compound; space group; system; theory; remark; result
Mo2N; I4_1/amd, No. 141; Hf replacing Mo; RPBE on r²SCAN geometries; "not checked against measurements; the host's order may not be its lowest; the perfect host can distort, which makes this less sure; may not be converged with the cell's size"; solution energy (against bulk Hf and bulk Mo) -1.91 eV
ZrSi2; Cmcm, No. 63; W replacing Zr; RPBE on r²SCAN geometries; not checked against measurements; solution energy (against bulk W and bulk Zr) 2.71 eV
borosilicate glass (Si30B8O72 model, Si:B = 15:4); -; one triplet O2 molecule, lowest-energy solute site in one amorphous cell, centred 3.13 Å from the nearest atom of the solute-free host, minimum solute–host separation r(O–B) = 3.00 Å; r²SCAN+rVV10; "not checked against measurements; the glass is a bond-switching model; the search can miss sites where the gas takes an electron or reacts"; "solution energy (from the free gas, negative if bound) -0.29 eV; zero-point correction to the solution energy 0.02 eV"
Nb4N3; I4/mmm; Mo on Nb's site, the lowest of the inequivalent sites, rich limits set by the pure elements or spontaneous vacancies, ignoring other compounds; RPBE on r²SCAN geometries; not checked against measurements; "solution energy (Nb-rich, Mo from bulk Mo) 0.97 eV; solution energy (N-rich, Mo from bulk Mo) -0.40 eV"
Ru2Al3; I4/mmm, No. 139; Cr replacing Al, most stable of the symmetry-inequivalent sites; optB86b-vdW on r²SCAN geometries; not checked against measurements; solution energy (against bulk Cr and bulk Al) 1.64 eV
an extra Co atom in amorphous TiSi2O6; -; charge -1, Fermi level at mid-gap, mean over cells' lowest sites; DD-PBE0 on r²SCAN geometries; "not checked against measurements; a learned potential made the glass; an electronic state is unsure; charge or spin leaves the guest in some cells; this method may prefer other sites"; solution energy (against a free Co atom) 0.84 eV
TaN; P-6m2; S trapped at a vacancy of N, S next to 6 Ta and 8 N, including the vacancy's formation, S taken from S2 gas, removed N referred to the pure element; DFT-r2SCAN; not checked against measurements; "solution energy (without zero-point energy) 2.32 eV; solution energy (with zero-point energy) 2.39 eV"
borosilicate glass with four B for every 15 Si, containing one interstitial Ir atom; -; total charge -1, E_F halfway between the band edges, sample mean over cells with the metal at each cell's lowest-energy site; DFT-r2SCAN; "not checked against measurements; the glass is a bond-switching model"; "solution energy (against bulk Ir) 5.91 eV; solution energy (against a free Ir atom) -1.20 eV"